First-principles data

Within G0W0@ωB97X-D3(BJ)//ωB97X-D3(BJ), gaseous Se(NH2)(OtBu) (name: amido(tert-butoxo)selenium) is found to have a BE of occupied level 13 (levels counted from the highest, degeneracies grouped) of 17.2 eV and a BE of occupied level 14 (levels counted from the highest, degeneracies grouped) of 18.3 eV.
Within G0W0@ωB97X-D3(BJ)//ωB97X-D3(BJ), gaseous Ru(dmbd)(CO) (name: carbonyl(2,3-dimethylbutadiene)ruthenium) (remark: not checked against measurements) is found to have a BE of occupied level 13 (levels counted from the highest, degeneracies grouped) of 15.3 eV, a BE of occupied level 14 (levels counted from the highest, degeneracies grouped) of 16.1 eV, a BE of occupied level 15 (levels counted from the highest, degeneracies grouped) of 16.6 eV, a BE of occupied level 16 (levels counted from the highest, degeneracies grouped) of 17.7 eV, a BE of occupied level 17 (levels counted from the highest, degeneracies grouped) of 20.0 eV and a BE of occupied level 18 (levels counted from the highest, degeneracies grouped) of 21.5 eV.
gaseous Si(NsBu2) (name: (di-sec-butylamido)silicon) was studied in G0W0@ωB97X-D3(BJ)//ωB97X-D3(BJ) (remark: not checked against measurements), where its BE of occupied level 13 (levels counted from the highest, degeneracies grouped) equals 14.6 eV, its BE of occupied level 14 (levels counted from the highest, degeneracies grouped) equals 15.1 eV, its BE of occupied level 15 (levels counted from the highest, degeneracies grouped) equals 15.7 eV, its BE of occupied level 16 (levels counted from the highest, degeneracies grouped) equals 16.0 eV, its BE of occupied level 17 (levels counted from the highest, degeneracies grouped) equals 16.5 eV and its BE of occupied level 18 (levels counted from the highest, degeneracies grouped) equals 19.0 eV.
Within G0W0@ωB97X-D3(BJ)//ωB97X-D3(BJ), gaseous ZrCpCl2 (name: dichloro(cyclopentadienyl)zirconium) (remark: not checked against measurements) is found to have a BE of occupied level 13 (levels counted from the highest, degeneracies grouped) of 23.8 eV, a BE of occupied level 14 (levels counted from the highest, degeneracies grouped) of 27.7 eV, a BE of occupied level 15 (levels counted from the highest, degeneracies grouped) of 36.7 eV and a BE of occupied level 16 (levels counted from the highest, degeneracies grouped) of 37.3 eV.
gaseous Rh(EtCp)(CO)2 (name: dicarbonyl(ethylcyclopentadienyl)rhodium) was studied in G0W0@ωB97X-D3(BJ)//ωB97X-D3(BJ) (remark: not checked against measurements), where its BE of occupied level 13 (levels counted from the highest, degeneracies grouped) equals 15.4 eV, its BE of occupied level 14 (levels counted from the highest, degeneracies grouped) equals 15.4 eV, its BE of occupied level 15 (levels counted from the highest, degeneracies grouped) equals 15.6 eV, its BE of occupied level 16 (levels counted from the highest, degeneracies grouped) equals 15.8 eV, its BE of occupied level 17 (levels counted from the highest, degeneracies grouped) equals 17.1 eV and its BE of occupied level 18 (levels counted from the highest, degeneracies grouped) equals 18.0 eV.
gaseous SiCl3(OtBu) (name: (tert-butoxy)trichlorosilane) was studied in G0W0@ωB97X-D3(BJ)//ωB97X-D3(BJ), where its BE of occupied level 13 (levels counted from the highest, degeneracies grouped) equals 16.1 eV, its BE of occupied level 14 (levels counted from the highest, degeneracies grouped) equals 16.5 eV, its BE of occupied level 15 (levels counted from the highest, degeneracies grouped) equals 17.5 eV and its BE of occupied level 16 (levels counted from the highest, degeneracies grouped) equals 19.9 eV.
gaseous FeI2(CO)2 (name: dicarbonyldiiodoiron) was studied in G0W0@ωB97X-D3(BJ)//ωB97X-D3(BJ) (remark: not checked against measurements; a ground state's spin is unsure), where its BE of occupied level 13 (levels counted from the highest, degeneracies grouped) equals 13.4 eV, its BE of occupied level 14 (levels counted from the highest, degeneracies grouped) equals 13.6 eV, its BE of occupied level 15 (levels counted from the highest, degeneracies grouped) equals 16.0 eV, its BE of occupied level 16 (levels counted from the highest, degeneracies grouped) equals 16.5 eV, its BE of occupied level 17 (levels counted from the highest, degeneracies grouped) equals 16.9 eV and its BE of occupied level 18 (levels counted from the highest, degeneracies grouped) equals 17.2 eV.
Within G0W0@ωB97X-D3(BJ)//ωB97X-D3(BJ), gaseous Fe(CO)3(CNMe) (name: tricarbonyl(methyl isocyanide)iron) (remark: not checked against measurements; a ground state's spin is unsure) is found to have a BE of occupied level 13 (levels counted from the highest, degeneracies grouped) of 15.6 eV, a BE of occupied level 14 (levels counted from the highest, degeneracies grouped) of 17.2 eV, a BE of occupied level 15 (levels counted from the highest, degeneracies grouped) of 18.0 eV, a BE of occupied level 16 (levels counted from the highest, degeneracies grouped) of 18.5 eV, a BE of occupied level 17 (levels counted from the highest, degeneracies grouped) of 19.3 eV and a BE of occupied level 18 (levels counted from the highest, degeneracies grouped) of 25.8 eV.
Within G0W0@ωB97X-D3(BJ)//ωB97X-D3(BJ), gaseous Nb(NMe2)2 (name: bis(dimethylamido)niobium) (remark: not checked against measurements) is found to have a BE of occupied level 13 (levels counted from the highest, degeneracies grouped) of 19.8 eV, a BE of occupied level 14 (levels counted from the highest, degeneracies grouped) of 22.8 eV, a BE of occupied level 15 (levels counted from the highest, degeneracies grouped) of 27.0 eV, a BE of occupied level 16 (levels counted from the highest, degeneracies grouped) of 37.5 eV and a BE of occupied level 17 (levels counted from the highest, degeneracies grouped) of 38.7 eV.
Within G0W0@ωB97X-D3(BJ)//ωB97X-D3(BJ), gaseous IrHCl2 (name: dichlorohydridoiridium) (remark: not checked against measurements) is found to have a BE of occupied level 13 (levels counted from the highest, degeneracies grouped) of 14.5 eV, a BE of occupied level 14 (levels counted from the highest, degeneracies grouped) of 15.2 eV, a BE of occupied level 15 (levels counted from the highest, degeneracies grouped) of 15.7 eV, a BE of occupied level 16 (levels counted from the highest, degeneracies grouped) of 24.9 eV and a BE of occupied level 17 (levels counted from the highest, degeneracies grouped) of 25.6 eV.
Within G0W0@ωB97X-D3(BJ)//ωB97X-D3(BJ), gaseous Hdmamp (name: 1-dimethylamino-2-methyl-2-propanol) is found to have a BE of occupied level 13 (levels counted from the highest, degeneracies grouped) of 18.7 eV and a BE of occupied level 14 (levels counted from the highest, degeneracies grouped) of 20.0 eV.
gaseous GeMe3(OPh) (name: trimethyl(phenoxy)germane) was studied in G0W0@ωB97X-D3(BJ)//ωB97X-D3(BJ), where its BE of occupied level 13 (levels counted from the highest, degeneracies grouped) equals 14.7 eV, its BE of occupied level 14 (levels counted from the highest, degeneracies grouped) equals 15.3 eV, its BE of occupied level 15 (levels counted from the highest, degeneracies grouped) equals 15.4 eV, its BE of occupied level 16 (levels counted from the highest, degeneracies grouped) equals 16.5 eV, its BE of occupied level 17 (levels counted from the highest, degeneracies grouped) equals 17.5 eV and its BE of occupied level 18 (levels counted from the highest, degeneracies grouped) equals 19.2 eV.
gaseous GaMe(NHtBu) (name: (tert-butylamido)(methyl)gallium) was studied in G0W0@ωB97X-D3(BJ)//ωB97X-D3(BJ) (remark: not checked against measurements), where its BE of occupied level 13 (levels counted from the highest, degeneracies grouped) equals 15.4 eV, its BE of occupied level 14 (levels counted from the highest, degeneracies grouped) equals 15.9 eV, its BE of occupied level 15 (levels counted from the highest, degeneracies grouped) equals 18.2 eV, its BE of occupied level 16 (levels counted from the highest, degeneracies grouped) equals 21.8 eV, its BE of occupied level 17 (levels counted from the highest, degeneracies grouped) equals 22.3 eV and its BE of occupied level 18 (levels counted from the highest, degeneracies grouped) equals 23.7 eV.
gaseous TiCpCl2 (name: dichloro(cyclopentadienyl)titanium) was studied in G0W0@ωB97X-D3(BJ)//ωB97X-D3(BJ) (remark: not checked against measurements), where its BE of occupied level 13 (levels counted from the highest, degeneracies grouped) equals 23.4 eV, its BE of occupied level 14 (levels counted from the highest, degeneracies grouped) equals 23.8 eV and its BE of occupied level 15 (levels counted from the highest, degeneracies grouped) equals 27.9 eV.
Within G0W0@ωB97X-D3(BJ)//ωB97X-D3(BJ), gaseous WCl5(NCMe) (name: (acetonitrile)pentachlorotungsten) (remark: not checked against measurements) is found to have a BE of occupied level 13 (levels counted from the highest, degeneracies grouped) of 14.4 eV, a BE of occupied level 14 (levels counted from the highest, degeneracies grouped) of 14.6 eV, a BE of occupied level 15 (levels counted from the highest, degeneracies grouped) of 17.2 eV, a BE of occupied level 16 (levels counted from the highest, degeneracies grouped) of 17.5 eV, a BE of occupied level 17 (levels counted from the highest, degeneracies grouped) of 19.0 eV and a BE of occupied level 18 (levels counted from the highest, degeneracies grouped) of 24.0 eV.
gaseous MoF3Cl (name: chlorotrifluoromolybdenum) was studied in G0W0@ωB97X-D3(BJ)//ωB97X-D3(BJ) (remark: not checked against measurements), where its BE of occupied level 13 (levels counted from the highest, degeneracies grouped) equals 37.0 eV.